Simulation summary

Within r2SCAN molecular dynamics, the recoil ejection of H from the surface of Si–H-terminated 4H-SiC(0001) (one H on each outermost Si) (outermost H coordinated to 1 Si of the surface, kicked straight out along the normal, lateral cell area 0.98 nm², 0 K) (remark: not checked against measurements) is found to have an estimated outward translational energy of the desorbed H atom after a recoil of 4.075 eV of 0.10 eV and an estimated outward translational energy of the desorbed H atom after a recoil of 5.812 eV of 1.85 eV.